Simulation summary

Within PBEsol on HSE06 geometries, a nearest-neighbor Fe_Ga–H_i pair in hexagonal GaN (charge 0, spin 2, about Cs symmetry, nucleus: Ga with 4 N at 1.93 to 1.96 Å, 2.75 Å from the atom with the most spin, mean of 2 alike) (remark: the isotropic part lacks core polarization) is found to have an A_iso(⁶⁹Ga) of 6.45 MHz and an axial hyperfine coupling constant b of ⁶⁹Ga (with A∥ = a + 2b) of 1.08 MHz.